The (001) surface of triclinic yttrium metaborate (YB3O6) (space group No. 2) was studied in r2SCAN+rVV10, where its ionization energy equals 7.96 eV.